DFT results

According to r2SCAN with HSE06 band edges, interstitial H (H_{i}) in CsNaTiO3 in #63 has a (+1/0) level relative to the valence band maximum of 3.90 eV and a (+1/0) level's depth below the conduction band minimum of 1.26 eV.
At the r2SCAN with HSE06 band edges level, F at the O position (F_{O}) in Ca2ZnO3 in #36 (Wyckoff position 4a (0, 0.37, 0.05)) shows a (+1/−1) level relative to the valence band maximum of 3.67 eV and a (+1/−1) level's depth below the conduction band minimum of 0.40 eV.
According to DD-RSH-CAM, a vacant O site (Va_{O}) in monoclinic Ba2BiTaO6 (8j site at (0.03, 0.27, 0.31)) (remark: further charges may be stable; The perfect crystal gains by a distortion that a defect or a carrier set off in another calculation, so it is probably unstable at 0 K, and these numbers are for the undistorted form) has a (+2/0) level relative to the valence band maximum of 2.61 eV and a (+2/0) level's depth below the conduction band minimum of 1.62 eV.
At the r2SCAN with HSE06 band edges level, interstitial H in Y4C7 in P21/c shows a (+1/0) level relative to the valence band maximum of 1.17 eV and a (+1/0) level's depth below the conduction band minimum of 0.01 eV.
According to r2SCAN+rVV10 with HSE06 band edges, Co at the Sc position (Co_{Sc}) in ScInTe3 in #36 has a (0/−1) level relative to the valence band maximum of 0.29 eV, a (0/−1) level's depth below the conduction band minimum of 0.87 eV, a (−1/−2) level relative to the valence band maximum of 1.05 eV and a (−1/−2) level's depth below the conduction band minimum of 0.10 eV.
At the HSE06 level, interstitial Pb (Pb_{i}) in PbTeO3 in #76 shows a (+4/+2) level relative to the valence band maximum of 1.11 eV, a (+4/+2) level's depth below the conduction band minimum of 2.71 eV, a (+2/0) level relative to the valence band maximum of 2.87 eV, a (+2/0) level's depth below the conduction band minimum of 0.96 eV, a (0/−1) level relative to the valence band maximum of 3.19 eV and a (0/−1) level's depth below the conduction band minimum of 0.63 eV.
According to r2SCAN+rVV10 with HSE06 band edges, Mg at the Pr position (Mg_{Pr}) in Cs3Pr2PmS6 in #12 (remark: further charges may be stable; 4f levels left out) has a (+3/+1) level relative to the valence band maximum of 0.55 eV, a (+3/+1) level's depth below the conduction band minimum of 2.45 eV, a (+1/−1) level relative to the valence band maximum of 0.84 eV and a (+1/−1) level's depth below the conduction band minimum of 2.17 eV.
At the r2SCAN with HSE06 band edges level, interstitial H (H_{i}) in Ti3O3N2 in #63 shows a (+1/0) level relative to the valence band maximum of 2.72 eV and a (+1/0) level's depth below the conduction band minimum of 0.01 eV.
At the HSE06 level, a vacant Zn site (Va_{Zn}) in ilmenite-type ZnSnO3 in #148 shows a (+4/+3) level relative to the valence band maximum of 0.32 eV, a (+4/+3) level's depth below the conduction band minimum of 3.03 eV, a (+3/+2) level relative to the valence band maximum of 0.70 eV, a (+3/+2) level's depth below the conduction band minimum of 2.66 eV, a (0/−2) level relative to the valence band maximum of 1.25 eV and a (0/−2) level's depth below the conduction band minimum of 2.10 eV.
At the r2SCAN with HSE06 band edges level, interstitial H (H_{i}) in α-MgAgSb (remark: further charges may be stable) shows a (+1/−1) level relative to the valence band maximum of 0.27 eV and a (+1/−1) level's depth below the conduction band minimum of 0.02 eV.
At the HSE06 level, the Zn–Bi complex (Zn_{Si}–Bi_{Si}) in Si shows a (0/−1) level relative to the valence band maximum of 0.29 eV and a (0/−1) level's depth below the conduction band minimum of 0.86 eV.
According to r2SCAN with HSE06 band edges, As at the N position (As_{N}) in AlN has a (+3/+2) level relative to the valence band maximum of 0.37 eV, a (+3/+2) level's depth below the conduction band minimum of 5.23 eV, a (+2/+1) level relative to the valence band maximum of 0.77 eV, a (+2/+1) level's depth below the conduction band minimum of 4.83 eV, a (+1/0) level relative to the valence band maximum of 1.45 eV and a (+1/0) level's depth below the conduction band minimum of 4.15 eV.
According to r2SCAN with HSE06 band edges, Mg on In's site in Sr2InNbO6 in P21/c (remark: further charges may be stable) has a (+2/0) level relative to the valence band maximum of 0.86 eV, a (+2/0) level's depth below the conduction band minimum of 4.42 eV, a (0/−1) level relative to the valence band maximum of 0.92 eV and a (0/−1) level's depth below the conduction band minimum of 4.36 eV.
According to r2SCAN+rVV10 with HSE06 band edges, Mo at the As position (Mo_{As}) in Cs3AsS4 in #62 has a (+1/0) level relative to the valence band maximum of 1.95 eV, a (+1/0) level's depth below the conduction band minimum of 1.52 eV, a (0/−1) level relative to the valence band maximum of 2.96 eV and a (0/−1) level's depth below the conduction band minimum of 0.51 eV.
According to r2SCAN+rVV10 with HSE06 band edges, Mg on In's site in InGa3As4 in P-43m has a (0/−1) level relative to the valence band maximum of 0.03 eV and a (0/−1) level's depth below the conduction band minimum of 0.97 eV.
At the r2SCAN with HSE06 band edges level, a vacant O site (Va_{O}) in tetragonal double perovskite Sr2GaSbO6 (atomic position 4e: 0, 0, 0.25) (remark: further charges may be stable) shows a (+2/+1) level relative to the valence band maximum of 2.37 eV, a (+2/+1) level's depth below the conduction band minimum of 0.87 eV, a (+1/0) level relative to the valence band maximum of 2.43 eV and a (+1/0) level's depth below the conduction band minimum of 0.81 eV.
At the r2SCAN+rVV10 with HSE06 band edges level, Y vacancy in Y2Te3 in R-3m (remark: further charges may be stable) shows a (+1/−2) level relative to the valence band maximum of 0.62 eV, a (+1/−2) level's depth below the conduction band minimum of 0.89 eV, a (−2/−3) level relative to the valence band maximum of 1.01 eV and a (−2/−3) level's depth below the conduction band minimum of 0.50 eV.
At the r2SCAN with HSE06 band edges level, Al at the Zr position (Al_{Zr}) in NZP-type BaZr4(PO4)6 (multiplicity 6, Wyckoff letter c, fractional position 0, 0, 0.15) (remark: further charges may be stable) shows a (0/−1) level relative to the valence band maximum of 1.72 eV and a (0/−1) level's depth below the conduction band minimum of 4.71 eV.
At the HSE06 level, N on Te's site in Be2TeSe in I-42d shows a (0/−1) level relative to the valence band maximum of 0.10 eV and a (0/−1) level's depth below the conduction band minimum of 2.86 eV.
According to r2SCAN with HSE06 band edges, interstitial Zn (Zn_{i}) in orthorhombic BaZn2As2 (remark: further charges may be stable) has a (+2/+1) level relative to the valence band maximum of 0.48 eV and a (+2/+1) level's depth below the conduction band minimum of 0.30 eV.
At the HSE06 level, F at the Te position (F_{Te}) in wurtzite CdTe in #186 shows a (+1/−1) level relative to the valence band maximum of 1.35 eV and a (+1/−1) level's depth below the conduction band minimum of 0.26 eV.
According to HSE06, Mg at the In position (Mg_{In}) in In2TiO5 in #62 (multiplicity 4, Wyckoff letter c, fractional position 0.17, 0.25, 0.74) (remark: further charges may be stable) has a (+2/−1) level relative to the valence band maximum of 1.04 eV and a (+2/−1) level's depth below the conduction band minimum of 2.65 eV.
At the DD-RSH-CAM level, Hf at the Zn position (Hf_{Zn}) in ZnTe shows a (+2/+1) level relative to the valence band maximum of 1.15 eV, a (+2/+1) level's depth below the conduction band minimum of 1.65 eV, a (+1/0) level relative to the valence band maximum of 1.86 eV, a (+1/0) level's depth below the conduction band minimum of 0.95 eV, a (0/−1) level relative to the valence band maximum of 2.50 eV and a (0/−1) level's depth below the conduction band minimum of 0.30 eV.
At the DD-RSH-CAM level, Si on Al's site in Zn2AlO2N in Cmc21 shows a (+1/0) level relative to the valence band maximum of 4.36 eV and a (+1/0) level's depth below the conduction band minimum of 0.05 eV.
At the r2SCAN+rVV10 with HSE06 band edges level, a vacant Ge site (Va_{Ge}) in Rb3GePSe7 in #2 (remark: further charges may be stable) shows a (0/−2) level relative to the valence band maximum of 1.48 eV and a (0/−2) level's depth below the conduction band minimum of 1.02 eV.
At the HSE06 level, a vacant I site (Va_{I}) in RbMgAsI6 in #149 shows a (+1/0) level relative to the valence band maximum of 1.69 eV, a (+1/0) level's depth below the conduction band minimum of 1.53 eV, a (0/−1) level relative to the valence band maximum of 2.27 eV and a (0/−1) level's depth below the conduction band minimum of 0.95 eV.
At the HSE06 level, the Zr–Ti complex (Zr_{Hf}–Ti_{Hf}) in ferroelectric orthorhombic HfO2 shows a (+2/+1) level relative to the valence band maximum of 0.39 eV, a (+2/+1) level's depth below the conduction band minimum of 5.69 eV, a (+1/0) level relative to the valence band maximum of 0.52 eV, a (+1/0) level's depth below the conduction band minimum of 5.56 eV, a (0/−1) level relative to the valence band maximum of 3.72 eV and a (0/−1) level's depth below the conduction band minimum of 2.37 eV.
According to HSE06, the Zn–Mg complex (Zn_{Ga}–Mg_{Ga}) in β-Ga2O3 (remark: the host may rearrange around Mg_Ga–Zn_Ga(+1)) has a (+1/0) level relative to the valence band maximum of 0.68 eV and a (+1/0) level's depth below the conduction band minimum of 3.50 eV.
According to HSE06, a vacant C site (Va_{C}) in 2H-SiC in #186 (remark: further charges may be stable) has a (+2/+1) level relative to the valence band maximum of 1.66 eV, a (+2/+1) level's depth below the conduction band minimum of 1.50 eV, a (+1/0) level's depth below the conduction band minimum of 1.42 eV, a (0/−2) level relative to the valence band maximum of 2.65 eV and a (0/−2) level's depth below the conduction band minimum of 0.51 eV.
According to r2SCAN+rVV10 with HSE06 band edges, F at the S position (F_{S}) in Cd4Te3S in #25 has a (+1/−1) level relative to the valence band maximum of 1.01 eV and a (+1/−1) level's depth below the conduction band minimum of 0.34 eV.
According to PBE0, the C–C complex (C_{O}–C_{O}) in alpha-Al2O3 (remark: C_O–C_O(+8) may not be converged; C_O–C_O(+6) may not be converged; the host may rearrange around C_O–C_O(+8); a level of C_O–C_O may be missing) has a (+8/+6) level relative to the valence band maximum of 0.69 eV.
According to HSE06, antisite In on the Cu sublattice (In_{Cu}) in Cu2InAlSe4 in #121 (remark: further charges may be stable) has a (+2/+1) level relative to the valence band maximum of 1.12 eV, a (+2/+1) level's depth below the conduction band minimum of 0.06 eV, a (+1/0) level relative to the valence band maximum of 1.16 eV and a (+1/0) level's depth below the conduction band minimum of 0.01 eV.